Calculated properties

[LAK on r2SCAN geometries] non-crystalline In–Ga–Zn oxide with [In]:[Ga]:[Zn] = 3:1:2, O atom (bonded to 1 In and 3 Zn; to 2 In and 2 Zn without the defect; 2.93 Å from the defect) at interstitial H (charge -1; as H on metal; nearest metals Zn at 1.7 Å, Zn at 1.7 Å, In at 3.0 Å, In at 3.2 Å and Ga at 3.3 Å) (remark: such values missed their lab check; a learned potential made the glass; the structure isn't a minimum in HSE06; usually not the lowest form at this charge; includes a lasting rearrangement of the glass): ¹⁷O C_Q = 3.08 MHz
[HSE06 on r2SCAN geometries] amorphous In-Ga-Zn oxide (In:Ga:Zn = 2:3:1), O atom (bonded to 3 Ga and 1 Zn; 3.24 Å from the defect) at interstitial H (charge +1; as a hydroxyl; nearest metals Ga at 2.4 Å, In at 2.4 Å, Zn at 2.5 Å, Ga at 2.6 Å and Ga at 2.9 Å) (remark: such values missed their lab check; a learned potential made the glass): ¹⁷O C_Q = 2.41 MHz
[LAK on r2SCAN geometries] a-InGaZnO4 (cooling rate 3 K/ps), O atom (bonded to 1 Ga and 2 Zn; 3.16 Å from the defect) at interstitial H (charge +1; as a hydroxyl; nearest metals Zn at 2.4 Å, Zn at 2.4 Å, In at 2.6 Å, Zn at 2.7 Å and In at 2.9 Å) (remark: such values missed their lab check; a learned potential made the glass): ¹⁷O C_Q = 5.14 MHz
[HSE06 on r2SCAN geometries] amorphous Ga2O3, O atom (bonded to 3 Ga; 3.03 Å from the defect) at an O vacancy (charge 0; the missing O was bonded to 3 Ga; nearest metals Ga at 1.6 Å, Ga at 1.6 Å, Ga at 1.9 Å, Ga at 3.4 Å and Ga at 3.5 Å) (remark: such values missed their lab check; a learned potential made the glass): ¹⁷O C_Q = 5.22 MHz
[LAK on r2SCAN geometries] In-Zn-O in the amorphous phase (In:Zn at. ratio 1:1), O atom (bonded to 4 In; 3.22 Å from the defect) at interstitial H (charge -1; as H on metal; nearest metals Zn at 1.6 Å, In at 1.9 Å, Zn at 2.4 Å, Zn at 2.7 Å and In at 2.8 Å) (remark: such values missed their lab check; a learned potential made the glass; usually not the lowest form at this charge): ¹⁷O C_Q = -3.06 MHz
[LAK on r2SCAN geometries] Ga-Zn-O in the amorphous phase (Ga:Zn at. ratio 5:1), O atom (bonded to 2 Ga and 2 Zn; 3.67 Å from the defect) at interstitial H (charge -1; as a hydroxyl; nearest metals Ga at 2.4 Å, Ga at 2.6 Å, Ga at 2.6 Å, Ga at 2.8 Å and Zn at 2.8 Å) (remark: such values missed their lab check; a learned potential made the glass; it may ionize in a larger cell; metals trap two of the electrons, and in HSE06 such forms are almost never as stable as charge +1; includes a lasting rearrangement of the glass): ¹⁷O C_Q = 2.79 MHz
[HSE06 on r2SCAN geometries] non-crystalline In–Ga–Zn oxide with [In]:[Ga]:[Zn] = 1:1:2, O atom (bonded to 1 In and 3 Zn at 1.97 to 2.14 Å), no defects, quench #6 (remark: such values missed their lab check; a learned potential made the glass; the sign means little, as η is near 1): ¹⁷O C_Q = 1.53 MHz
[r2SCAN meta-GGA] Ga-Zn-O in the amorphous phase (Ga:Zn at. ratio 1:5), O atom (bonded to 3 Zn; 3.93 Å from the defect) at interstitial H (charge -1; as a hydroxyl; nearest metals Zn at 2.4 Å, Zn at 2.4 Å, Zn at 2.6 Å, Zn at 2.6 Å and Zn at 3.3 Å) (remark: such values missed their lab check; a learned potential made the glass; it may ionize in a larger cell; metals trap two of the electrons, and in HSE06 such forms are almost never as stable as charge +1; includes a lasting rearrangement of the glass): ¹⁷O C_Q = 4.23 MHz, ηQ = 0.58